DFT results

Calculations on CrNb3S6 (P6322) (no spin) with DFT-LDA (remark: doubtful: it includes the strain energy of another functional's geometry) yield an E − E(FM start) of -236.4 meV per Cr atom.

With WC, we obtain for CuAl2-type chromium diantimonide (I4/mcm) (no spin) (remark: doubtful: it includes the strain energy of another functional's geometry) an E − E(FM start) of 148.8 meV per Cr atom.

Calculations on CrNbN2 (P-6m2) (spins alternating (10-10) planes) with GGA-PBE (remark: doubtful: it includes the strain energy of another functional's geometry) yield an E − E(FM start) of -27.79 meV per Cr atom.